Task: estimate the RPBE//rev-vdW-DF2 result for the reaction Ru(C2H5)Cp(CO)2* + H* → Ru(C2H5)(CO)2* + CpH* on Ru(10-15) precovered with 11.8 H per nm² (supercell area of 1.69 nm²) (remark: only an estimate, as no saddle converged).
Answer: ΔE‡ from the separately adsorbed reactants 2.28 eV

Q: What does RPBE//rev-vdW-DF2 give for the reaction Ir(EtCp)(CO)2* + O* → Ir(CO)2* + cyclo[C(CH2CH3)(O)CHCHCHCH]* on Ir(111) precovered with 7.4 O per nm² (1.61 nm² cell) (remark: the barrier may be too low, as DFT didn't follow the whole path; DFT didn't follow the whole path)?
A: The ΔE‡ from the separately adsorbed reactants is 1.85 eV.

Q: What does rev-vdW-DF2 give for the reaction Rh(cod)(Cp)* + O* → Rh(cod)* + cyclo[CH(O)CHCHCHCH]* on Rh(100) (cod: 1,5-cyclooctadiene) (remark: this method missed its lab check; the path may rise further; the barrier may be too low, as DFT didn't follow the whole path; only an estimate, as no saddle converged)?
A: The ΔE‡ from the separately adsorbed reactants is 0.60 eV.